DFT results

Task: estimate the r²SCAN+rVV10 result for the reaction In-O + HBr → In-Br + H-O of one molecule with one In-O bond in amorphous In2O3 (at one 2.06 Å bond picked for a low transition state, with the attacked In bonded to 5 O, and the leaving O to 3 In at angles of 119° and 122° to the bond, in the product) (remark: a learned potential made the glass; other bonds change too; the molecule falls apart with no barrier; the attacked bond doesn't fully break).
Answer: distance from the attacked In to the leaving O 2.12 Å, distance from the attacked In to the molecule's Br 3.04 Å, distance from the molecule's Br to the transferred H 2.66 Å and distance from the leaving O to the transferred H 1.00 Å

Task: estimate the r²SCAN+rVV10 result for the reaction In-O + HF → In-F + H-O of one molecule with one In-O bond in amorphous phase of InGaZnO4 (at one 2.15 Å bond picked as typical, with the attacked In bonded to 5 O, and the leaving O to 1 Ga, 1 Zn and 2 In at angles of 105°, 106° and 120° to the bond, in the product) (remark: a learned potential made the glass; other bonds change too; the molecule falls apart with no barrier; the attacked bond doesn't fully break).
Answer: distance from the attacked In to the leaving O 2.32 Å, distance from the attacked In to the molecule's F 2.24 Å, distance from the molecule's F to the transferred H 1.87 Å and distance from the leaving O to the transferred H 0.98 Å